Calculated properties

Formula; Symmetry; System; Functional; Remark; Result
trigonal ordered W0.5Mo0.5Se0.5TeS0.5; P3m1; -; rev-vdW-DF2; doubtful; electron effective mass 0.55 m_e
cubic Y3Au3Sb4; I-43d; -; DFT-r2SCAN; -; hole mass (harmonic mean over directions) 0.803 m_e
Ge5SiN8; R-3m; +3% biaxial strain in the (0001) plane, other dimensions held; HSE06@PBE; -; calculated band gap 2.84 eV
elpasolite Rb2KFeF6; -; -; WC; -; largest spin moment on one atom 4.173 μB